short-circuited TiN(111)/wz-Al0.67Sc0.33N(0001)/TiN(111) heterostructure with each electrode terminated by its Ti plane, 8 cation planes thick, ordered alloy with zigzag chains of the rarer cation, rock-salt TiN strained to fit the film, single domain, with Ga in place of all the outermost cations at its top interface, at the bottom electrode
functional: r2SCAN+rVV10
remark: this method missed its lab check; the electrode is strained by up to 5.6%; an interface reacted; carriers spilled into the film in r2SCAN+rVV10, so barriers and fields reflect a pinned band edge, not the interface; includes any change in the interface's bonding
electron barrier change ΔΦn upon polarization switching (away from the electrode minus toward it): -1.36 eV
λ_eff of the electrode/film interface: -0.052 Å

parallel-plate capacitor of wurtzite-type Al0.67Sc0.33N(0001) with both Mo(110) plates grounded, 8 cation planes thick, ordered alloy with zigzag chains of the rarer cation, bcc Mo strained to fit the film, abrupt single-domain model, with 1/3 N removed and 1/3 O added for each outermost cation at its top interface, at the top electrode
functional: PBEsol with a finer k-mesh on r2SCAN+rVV10 geometries
remark: the same calculation in r2SCAN+rVV10 missed its lab check; includes any change in the interface's bonding
electron barrier change ΔΦn upon polarization switching (away from the electrode minus toward it): 0.19 eV

(001)-oriented polar orthorhombic Hf0.5Zr0.5O2 (space group Pca2_1) between short-circuited (110)-oriented molybdenum electrodes, 8 cation planes thick, ordered alloy, bcc Mo strained to fit the film, abrupt single-domain model, polarization counted from cubic fluorite, with 1/2 N added for each outermost cation at its top interface, at the bottom electrode
functional: RPBE on r2SCAN+rVV10 geometries
remark: the same calculation in r2SCAN+rVV10 missed its lab check; includes any change in the interface's bonding
electron barrier change ΔΦn upon polarization switching (away from the electrode minus toward it): -0.04 eV